Simulation summary

## IrCuB in #43
DFT (r2SCAN) results
bulk modulus K: 202 GPa

## cubic Na2S
r2SCAN+rVV10 results
bulk modulus K: 32 GPa
experimental value: bulk modulus 49.4 GPa (antifluorite)